Computed values

With SevenNet-0 (machine-learned potential), we obtain for a neutral F vacancy in KF in Fm-3m (32-atom cell, F-rich) a defect formation energy of 3.8 eV.
With rev-vdW-DF2, we obtain for the neutral V(S) defect in cubic barium hafnium sulfide (40-atom cell, from the pure elements) (remark: doubtful: it includes the strain energy of another functional's geometry) a defect formation energy of 3.0 eV.
With RPBE+D3, we obtain for the neutral V(Cd) defect in CdLi2GeO4 in C2221 (32-atom cell, from the pure elements) (remark: doubtful: it includes the strain energy of another functional's geometry) a defect formation energy of 5.5 eV.
Calculations on the neutral v(Ta) defect in VTa2C3 in I4/mmm (30-atom cell, from the pure elements) with DFT (r2SCAN) yield a defect formation energy of 4.5 eV.